First-principles data

Calculations on SrCu4Sn2 (I4/mcm) (+2.4% biaxial strain in the (001) plane) with PBEsol (remark: doubtful) yield an E$_{strained}$ − E$_{unstrained}$ of 8.789 meV/atom.
Calculations on IrKS$_{2}$ (P$\bar{3}$m1) with PBEsol yield a lowest zone-centre optic mode frequency (negative when imaginary) of 98.45 cm^-1, an average high-frequency dielectric constant of 8.851 and a static refractive index n(0) averaged over directions of 2.975.
Calculations on Ca2MgPt4Ge3 (P-4m2) (-3% biaxial strain in the (110) plane, other dimensions held) with AM05 yield an electronic density of states near the Fermi level (within about 0.2 eV) of 0.520 states/eV per atom.
Calculations on La$_{2}$MgO$_{6}$Zr (R$\bar{3}$) with r2SCAN+rVV10 yield a harmonic average of the effective mass of holes over crystal directions of 1.135 m0.